Simulation summary

| formula | space group | method | atomic volume [Å³ per atom] |
|---|---|---|---|
| NiCu | #221 | PBEsol | 10.8 |